First-principles data

titanium atom replacing tungsten in a free-standing 2H-WTe2 monolayer by rev-vdW-DF2 (remark: not checked against measurements) -> zero-charge defect formation energy, elemental metal reservoirs hcp Ti and bcc W -1.07 eV